First-principles data

We ran r2SCAN on RuO2 (space group P42/mnm) (rutile-type structure, in tension along [110], other stresses relaxed) (remark: run without spin, though a magnetic state lies lower at the highest stress) and found that its separation of the ruthenium–oxygen neighbours most extended by the load at 0% applied tensile strain is 1.934 Å, its separation of the ruthenium–oxygen neighbours most extended by the load at 1% applied tensile strain is 1.950 Å and its separation of the ruthenium–oxygen neighbours most extended by the load at 2.5% applied tensile strain is 1.972 Å.